Calculated properties

cubic Y2O3 [Ia-3], Hf on Y's site next to interstitial O, charge -1, on the Y site with 6 O at 2.25 to 2.33 Å, atom: Y with 7 O at 2.24 to 2.46 Å, 2.3 Å from the defect; PBEsol ΔSCF on r2SCAN geometries (remark: such values missed their lab check, which had only other elements); core-level Y 3d binding-energy shift (relative to the same site in the perfect crystal): -0.31 eV; core-level Y 3d binding-energy shift (relative to the mean over Y's sites in the perfect crystal): -0.34 eV